Calculated properties

Q: What does r2SCAN give for a Ga atom (bonded to 4 O; 3.93 Å from the defect) at interstitial H (charge -1; as a hydroxyl; nearest metals Ga at 2.5 Å, Ga at 2.6 Å, Zn at 2.6 Å, Ga at 2.8 Å and Zn at 2.9 Å) in a-InGaZnO$_{4}$ model prepared by cooling at 270 K/ps (remark: not checked against measurements; a learned potential made the glass; it may ionize in a larger cell; metals trap two of the electrons, and in HSE06 such forms are almost never as stable as charge +1; without the cell's charged background, about 0.2 eV higher per unit of positive charge; with the core hole its sign may differ)?
A: The initial-state Ga 1s binding-energy shift (relative to its element's mean in the defect-free film) is 0.37 eV and the initial-state Ga 1s binding-energy shift (relative to the same atom without the defect) is 0.09 eV.

Q: What does r2SCAN give for a Ga atom (bonded to 6 O; to 5 O without the defect; 2.40 Å from the defect) at interstitial H (charge -1; as a hydroxyl; nearest metals Ga at 2.4 Å, Ga at 2.4 Å, Ga at 2.8 Å, Ga at 3.2 Å and Ga at 3.4 Å) in amorphous Ga$_{2}$O$_{3}$ (remark: not checked against measurements; a learned potential made the glass; metals trap two of the electrons, and in HSE06 such forms are almost never as stable as charge +1; includes a lasting rearrangement of the glass; without the cell's charged background, about 0.2 eV higher per unit of positive charge; with the core hole its sign may differ)?
A: The initial-state Ga 1s binding-energy shift (relative to its element's mean in the defect-free film) is -0.45 eV and the initial-state Ga 1s binding-energy shift (relative to the same atom without the defect) is -0.36 eV.